| formula | space group | system | method | remark | electronic density of states near the Fermi level (within about 0.2 eV) [states/eV per atom] | spin polarisation near the Fermi level [%] | maximum local spin moment [Bohr magnetons] |
|---|---|---|---|---|---|---|---|
| Ir5Co4 (100) surface | #139 | d_slab = 7.8 Å | r2SCAN meta-GGA | not the ground state | 1.054 | -8.01 | 2.152 |